Within HSE06 hybrid DFT, Ni3Bi2Te2 in C2/m (remark: doubtful: it includes the strain energy of another functional's geometry) is found to have an E_f of -0.19 eV/atom.

A Sr substitutional on Bi (6-fold site) in pilsenite (Bi4Te3) in R-3m (substituted fraction x = 1/16) was studied in DFT (PBEsol), where its ΔE_sub equals -2.46 eV.

Within r2SCAN meta-GGA, S substituting for N in Ti3Zn3N in Fd-3m (1 in 4) is found to have a ΔE_sub of 1.00 eV.

FeCo4Pt5 in Pmmm was studied in r2SCAN meta-GGA, where its net magnetic moment μ equals 1.34 μB per atom.